Simulation summary

Rb4HfSe4 (space group I-42m, No. 121), +0.75% isotropic strain within the (001) plane | r2SCAN meta-GGA | V/N: 50.2 Å³ per atom
RuAl2 (space group I4/mmm, No. 139) | PET-OMat-S (machine-learned potential) | V/N: 14.0 Å³ per atom